Simulation summary

| Formula | Symmetry | System | Theory | Remark | Result |
|---|---|---|---|---|---|
| NZr | Fm-3m, cubic | Sb diffusion via vacancies, substituting for N, as a complex with a vacant N site | PBEsol on r2SCAN geometries | the same calculation in r2SCAN missed its lab check | diffusion activation energy at constant vacancy concentration 3.03 eV |
| wurtzite AlN | P63mc | Ge on Al's site next to Sc on Al's site, charge +1, atom: Ge with 4 N at 1.85 to 1.89 Å, part of the defect | HSE06 ΔSCF on r2SCAN geometries | such values missed their lab check | Ge 2p core-level binding energy shift relative to substitutional Ge on the Al site in charge state +1 -0.06 eV |
| near-interface oxygen interstitial in SiO2/4H-SiC(11-20) | - | depth of 0.8 Å in amorphous SiO2 from interface 1, 2 Si neighbor(s) in charge state 0, 2 Si neighbor(s) in charge state -2 | HSE06 | one site in one model; includes a wider rearrangement of the stack; its rebonding leaves an atom further out short of a bond; the defect moves or rebonds away from this site; not converged with the cell's size; its depth differs with its charge; this method missed its lab check | Hubbard U of the defect level, U_eff, with q = -1 as the middle charge state -0.25 eV |
| SiH4* → SiH3* + H* on Rh(111) precovered with 1.3 hfac nm⁻² | - | 1.57 nm² cell, hfac: hexafluoroacetylacetonate | optB88-vdW//rev-vdW-DF2 | the same calculation in rev-vdW-DF2 missed its lab check on clean surfaces' barriers; an adsorbed state may be short-lived; only a state on top of the layer, and a chemisorbed one may have been missed; it may split as it lands; no saddle, as the path falls straight to the products; further bonds break past the saddle | forward barrier on the proposed reaction coordinate, measured from the adsorbed reactant 0.01 eV |
| amorphous Ga-Zn-O with Ga:Zn = 5:1 | - | O atom (bonded to 2 Ga and 1 Zn; 3.74 Å from the defect) at interstitial H (charge -1; as a hydroxyl; nearest metals Zn at 2.2 Å, Ga at 2.6 Å, Ga at 2.7 Å, Ga at 2.8 Å and Ga at 2.9 Å) | r²SCAN | not checked against measurements; a learned potential made the glass; metals trap two of the electrons; includes a lasting rearrangement of the glass; without the cell's charged background, about 0.2 eV higher per unit of positive charge; with the core hole its sign may differ | initial-state O 1s core-level binding energy shift relative to the O average in the defect-free film -0.35 eV; O 1s binding energy shift without final-state effects, relative to the same atom in the absence of the defect -0.28 eV |
| W on the Si site near the interface of Si4O5N2 on Si(001) | - | 1.4 Å into the amorphous Si4O5N2 from interface 2, at a site bonded to 1 N + 3 O, Fermi level at the VBM of Si, against bcc W and Si | HSE06 | one site in one model; includes a wider rearrangement of the stack; a hybrid's energy for a metal is a doubtful reference; not checked against measurements | formation energy of the +2 charge state 5.33 eV |
| hydroxylated β-Ga2O3(010) with a terminal-OH coverage of 5.8 per nm² and a bridging-OH coverage of 5.8 per nm² | - | reaction O-H* + O-Ga(NMe2)2* → (O)2Ga(NMe2)* + HNMe2 (later ligand exchange; following O-H* + Ga(NMe2)3 → O-Ga(NMe2)2* + HNMe2; the grafted Ga is bonded to one O and one OH of the surface), slab model with a 1.37 nm² lateral cell | transition-state theory on RPBE//r2SCAN+rVV10 | r2SCAN+rVV10 missed its lab check on barriers; other bonds change too; the products lie above the transition state | log10[k(100 °C)/s⁻¹], starting from an intermediate 9.5; log10[k(200 °C)/s⁻¹], starting from an intermediate 10.2; log10[k(300 °C)/s⁻¹], starting from an intermediate 10.7; log10[k(400 °C)/s⁻¹], starting from an intermediate 11.0 |
| distorted cubic TaN(100) without adsorbates | - | intact adsorbed GaEt3, surface coverage 0.65 nm⁻² | r2SCAN on r2SCAN+rVV10 geometries | the thin slab distorts; the surface is metastable, as it has a lower form | work function of the adsorbate-covered surface 3.12 eV |
| gaseous OsMe4 | - | name: tetramethylosmium | binary-encounter-Bethe (BEB) theory on G0W0 levels//ωB97X-D3(BJ) | not checked against measurements | electron-impact TICS at 50 eV 21.3 Å²; electron-impact TICS at 70 eV 22.0 Å²; electron-impact TICS at 100 eV 21.0 Å²; electron-impact TICS at 200 eV 16.3 Å²; electron-impact TICS at 500 eV 9.39 Å²; electron-impact TICS at 1000 eV 5.65 Å² |
| HCOOH on the (111) face of fluorinated bixbyite Y2O3 with 3.1 bridging F/nm² | - | non-dissociative adsorption, θ = 0.52 nm⁻² | r2SCAN+rVV10 | at best metastable, as a reacted form is lower in r2SCAN+rVV10 | net Bader charge of the adsorbate -0.26 e; adsorbate-induced shift of the vacuum level 0.19 eV |
| tetragonal GeO2 | - | Ga-Si pair (Ga_Ge–Si_Ge), charge -1, C2v symmetry, atom: the defect's Si, with 6 O as neighbours | r²SCAN | - | ωE (stiffest axis, all other atoms clamped) 579 cm-1; Einstein wavenumber along the intermediate principal axis (all other atoms fixed) 508 cm-1; Einstein wavenumber along the softest principal axis (all other atoms fixed) 393 cm-1 |
| GaInO4Zn | P2/m, monoclinic | Al-vacancy pair (Al_Ga–Va_Zn), ordered cation arrangement, net magnetization 1 μB (q = -1), 0 μB (q = -2) | HISS | one charge is never the lowest (negative U); such values missed their lab check | Franck–Condon relaxation energy in charge state -1 after a vertical transition from charge state -2 1.22 eV; HR factor, q = -1, starting at the q = -2 geometry 45; 1D effective phonon energy ħΩ, charge -1, -1/-2 CCD 23 meV; Franck–Condon relaxation energy in charge state -2 after a vertical transition from charge state -1 1.61 eV; HR factor, q = -2, starting at the q = -1 geometry 46; 1D effective phonon energy ħΩ, charge -2, -1/-2 CCD 32 meV |
| orthorhombic (Pca2_1) Hf0.5Zr0.5O2(001) ferroelectric capacitor with Mo(110) electrodes at zero bias | - | 8 cation planes, ordered alloy film, bcc Mo strained in-plane to the film, monodomain with abrupt interfaces, P from cubic fluorite, top electrode's first atomic layer swapped entirely for Ru, down-polarized (away from the top interface) | LDA on r2SCAN+rVV10 geometries | the same calculation in HSE06 missed its lab check | φBn at the interface where P points from the electrode into the film 1.57 eV; conduction-band offset from the electrode Fermi level (P toward the interface) 1.20 eV; Φp (P pointing away from the interface) 2.40 eV; hole barrier Φh at the interface with positive bound polarization charge 2.77 eV |
| aqueous-phase hydrolysis of the Si-N linkage by H3O⁺ in the SiF3-N(CH3)SiH3 cluster representing SiCN | - | 3 additional explicit H₂O, etchant at 1 mol L⁻¹, associative reaction path | PBE0-D3(BJ)/SMD//B3LYP-D4 | this method missed its lab check; ωB97M-V's Si-N barriers are far below those from measured etch rates | ΔG‡(25 °C, largest rise from reactants or any earlier minimum) 60.2 kJ/mol; log10 k (Eyring, per bond, k in s⁻¹, 25 °C, 1 M etchant) 2.2 |
| amorphous In-Zn-O with In:Zn = 1:5 | - | Zn atom (with a share of the trapped electrons; neighbours O at 1.97, 2.00 and 2.05 Å; nearest metal In at 2.55 Å; 1.98 Å from the defect) at an O vacancy with one H 4.0 Å away (charge -1; as H on metal; the missing O was bonded to 4 Zn; the metals nearest to the vacant site are In at 1.9 Å, Zn at 2.0 Å, Zn at 2.0 Å, Zn at 2.0 Å and In at 3.2 Å) | HSE06 ΔSCF on r2SCAN geometries | not checked against measurements; a learned potential made the glass; it may ionize in a larger cell; metals trap two of the electrons, and in HSE06 such forms are almost never as stable as charge +1; without the cell's charged background, about 0.2 eV higher per unit of positive charge | XPS chemical shift ΔEb of the Zn 2p level relative to its mean in the defect-free film -0.21 eV |
| gas-phase O + SiH3N(CH3)2 abstraction product complex before dissociation into SiH3N(CH2)(CH3) and OH | - | triplet state | ωB97X-D3(BJ) | - | length of the C–H bond that is cleaved in the reaction 2.03 Å; Mayer bond order (MBO) of the C–H bond cleaved during the reaction 0.16; O–H distance (bond formed in the reaction) 1.00 Å; MBO of the O–H bond that forms in the reaction 0.92 |
| zinc-blende Si0.5Ge0.5 | - | Co atom occupying a Si lattice site (Co_Si), an ordered alloy, charge 0, spin 1/2, about C3v symmetry, nucleus: Ge with 4 Si at 2.39 to 2.40 Å, 6.05 Å from the atom with the most spin, mean of 3 alike | PBEsol on HSE06 geometries | another electronic state than HSE06's; may be spin-contaminated | net spin within the atom's Voronoi cell 0.017 electrons |
| fluorinated anatase TiO2(001) (4.7 nm⁻² terminal F) after O→F exchange of 2.3 O nm⁻², 2 F per O | - | reaction O(surface) + F2(g) → 2 F(surface) + 1/2 O2(g), periodic surface cell, 1.28 nm² in area | HSE06//r2SCAN+rVV10 | not checked against measurements; a rebuilt layer, which a real surface needn't reach | average reaction energy from zero to this coverage -4.32 eV |
| layered hexagonal phase of GaN with an iron cation fraction of 4.17%, constrained to stay flat | - | zero stress, one Ga46Fe2N48 special quasirandom structure (SQS) | r2SCAN+rVV10 | not checked against measurements | relative energy with respect to the wurtzite phase 470.4 meV per formula unit |
| CH3C(CH2)OH* → CH3C(CH)OH* + H* on η2-CuAl(001) (Al/Cu-terminated, axis convention b < c < a) | - | - | harmonic transition-state theory on r2SCAN+rVV10//rev-vdW-DF2 | the same calculation in rev-vdW-DF2 missed its lab check on barriers | log10 of the rate constant of the forward reaction in s⁻¹ at 200 °C -2.2; log10 of the rate constant of the forward reaction in s⁻¹ at 300 °C 0.6; log10 of the rate constant of the forward reaction in s⁻¹ at 400 °C 2.7; 300 °C reverse rate constant per site at unit coverages, log10(k/s⁻¹) 4.3; log10 γ at 300 °C, γ = reaction probability per gas-surface collision -2.1 |
| gaseous TaOCl | - | name: chlorooxotantalum | B2GP-PLYP-D3(BJ)//ωB97X-D3(BJ) | not checked against measurements; a ground state's spin is unsure; lacks the spin-orbit correction; lacks much of the ion's spin-orbit lowering | adiabatic electron affinity Eea 1.72 eV |
| single Pt atom adsorbed on Ti(0001) at a biaxial strain of −3% | - | - | transition-state theory on RPBE with PBEsol's prefactor | not checked against measurements; probably depends on the cell's size; the clean slab's structure differs between functionals | per-path rate constant for hopping in the lowest-barrier direction at 25 °C 2.2e+08 s⁻¹; per-path rate constant for hopping in the lowest-barrier direction at 100 °C 1.4e+09 s⁻¹; per-path rate constant for hopping in the lowest-barrier direction at 250 °C 1.1e+10 s⁻¹; per-path rate constant for hopping in the lowest-barrier direction at 400 °C 3.5e+10 s⁻¹ |
| monoclinic HfO2 | P21/c, monoclinic | C-Sr pair (C_O–Sr_Hf), charge -1, spin 1/2, on the O site with 3 Hf at a mean 2.08 Å, about C1 symmetry, nucleus: Sr with 6 O at 2.27 to 2.48 Å, part of the defect, 2.86 Å from the atom with the most spin | DD-PBE0 on HSE06 geometries | the isotropic part lacks core polarization | isotropic HFC of ⁸⁷Sr 1.82 MHz; ⁸⁷Sr anisotropic hyperfine coupling b (A∥ = a + 2b) -0.27 MHz |
| cubic GaP | - | N-O pair (N_P–O_P), charge +1, Cs symmetry, local vibrational mode: the highest of 6, mainly a stretch of Ga-N | PBEsol at r2SCAN's lattice | - | harmonic mode frequency ω (64-site supercell, Brillouin zone sampled at one point) 529 cm-1 |
| orthorhombic Sb2Se3 | Pnma | interstitial Cr | HSE06 | a lower state may be missing; less sure for a partly filled d or f shell; a charge may not be stable; this method missed its lab check | transition level (3-/-) above Ev 1.32 eV; transition level (3-/-) below Ec 0.13 eV; transition level (4-/3-) above Ev 1.39 eV; transition level (4-/3-) below Ec 0.05 eV |
| reaction Mo(C6H6)2* → Mo(cyclo[CCHCHCHCHCH])(C6H6)* + H* on Mo(321) precovered with 10.8 O per nm² | - | slab area 1.67 × 10⁻¹⁴ cm² per cell | rev-vdW-DF2 | this method missed its lab check on clean surfaces' barriers; any barrier to entering the layer is left out | apparent activation barrier, referenced to the gas-phase reactant -0.73 eV |
| AlAu | P21/m, monoclinic | rearranged defect that replaces one Au with N, β = 92° | r²SCAN | not checked against measurements; a lower pair with a displaced host atom isn't counted | E_f − E_f,min for N sites, Au-rich limit bounded by zero native defect formation energy 0.00 eV; E_f − E_f,min for N sites, Al-rich limit bounded by zero native defect formation energy 0.00 eV; E_f − E_f,min for N sites at mid-range chemical potentials 0.00 eV |
| Zr2Al2O7 glass | - | reaction Zr-O + H2 → Zr-H + H-O of one molecule with one Zr-O bond, representative Zr–O bond of 2.17 Å, attacked Zr 7-coordinated by O, leaving O bonded to 1 Al and 2 Zr at 97° and 107° to the bond, product state | r2SCAN+rVV10 | a learned potential made the glass; other bonds change too; the attacked bond doesn't fully break | distance of the departing oxygen atom from the attacked zirconium atom 2.50 Å; r(Zr_attacked–H_mol) for the molecule's attacking atom 1.98 Å; H–H separation between the attacking and transferring atoms of the molecule 2.43 Å; interatomic distance between the departing O and the migrating H 0.98 Å |
| Si dangling bond (backed by one Ge, one O and one Si) near the interface of HfO2/SiO2 on Si0.75Ge0.25(001) strained to Si | - | 0.6 Å into the Si0.75Ge0.25 from interface 1, the upper (001) face of Si0.75Ge0.25 against SiO2, total charge 0, reaction: Si-H + H2S → Si-SH + H2 | r2SCAN + transition-state theory with a kT/h prefactor | one path at one site in one model; an end point may not be fully relaxed; the reactants have a lower arrangement; not checked against measurements | log10(kf/s⁻¹) with zero-point energy correction at 125 °C -30.4; log10(kf/s⁻¹) with zero-point energy correction at 400 °C -12.5 |
| Al(N(CH3)2)2(Me-amd) adsorbed on Al-terminated θ-CuAl2(001) | - | Me-amd: N,N'-dimethylacetamidinate | r2SCAN+rVV10//rev-vdW-DF2 | the same calculation in rev-vdW-DF2 missed its lab check on binding energies | ΔG of adsorption at 400 °C and a pressure of 10 Pa, harmonic adsorbate model -0.14 eV |
| the reactant complex of the gas-phase silylation IrCl3 + SiH2Cl2 → Ir(SiHCl2)Cl2 + HCl | - | triplet | PW6B95-D3(BJ)//ωB97X-D3(BJ) | not checked against measurements; strong spin-orbit coupling is left out | enthalpy relative to the separated reactants at 298 K -103.8 kJ/mol |
| AlOs | Pm-3m, cubic | Si atom occupying an Al lattice site (Si_Al) | RPBE on r2SCAN geometries | not checked against measurements | solution energy of Si relative to bulk Si and bulk Al -0.23 eV |